cubic NbFe₄Ag [F-43m] by r2SCAN -> imaginary part of the interband dielectric function at 0.5 eV 49, imaginary part of the interband dielectric function at 0.75 eV 68, imaginary part of the interband dielectric function at 1 eV 61, imaginary part of the interband dielectric function at 1.25 eV 40, imaginary part of the interband dielectric function at 1.5 eV 31, imaginary part of the interband dielectric function at 2 eV 26